Computed values

Q: What does r2SCAN+D4 give for cinnabar HgTe [P3_121, #152] (species: Pt, start: crystal) (remark: the crystal is unstable)?
A: The energy given off on taking up solid Pt is 0.72 eV per atom.